Computed values

trigonal Bi$_4$SiSe$_7$ (P$\bar{3}$m1) by HSE06 + SOC => S (undoped, τ ∝ 1/DOS, 300 K) -341 μV/K, S (undoped, τ ∝ 1/DOS, 600 K) -193 μV/K, S (undoped, τ ∝ 1/DOS, 900 K) -126 μV/K
trigonal diindium sulfide (P31m) by HSE06 + SOC => S (undoped, τ ∝ 1/DOS, 300 K) 22 μV/K, S (undoped, τ ∝ 1/DOS, 600 K) 27 μV/K, S (undoped, τ ∝ 1/DOS, 900 K) 28 μV/K
tetragonal BiLaO$_4$ (I4$_1$/a) by r2SCAN + SOC => S (undoped, τ ∝ 1/DOS, 900 K) -870 μV/K
orthorhombic LaOSe (Cmce) by HSE06 + SOC => S (undoped, τ ∝ 1/DOS, 900 K) 587 μV/K